orthorhombic ordered AlAs0.5Sb0.5 (Pmn21, No. 31), under 4.5 GPa / PET-OMAD-S (machine-learned potential) / directionally averaged lattice thermal conductivity κL at room temperature 15.36 W m⁻¹ K⁻¹ / mean κ_lat of the monoisotopic crystal at room temperature 15.50 W m⁻¹ K⁻¹
trigonal Ca3Cu2Zn2P4 (P-3m1, No. 164), under uniaxial strain of -4.5% in the [0001] direction / DFT (PBEsol) / ΔE vs. the undeformed cell 10.98 meV/atom / uniaxial stress σ (positive in tension) -4.419 GPa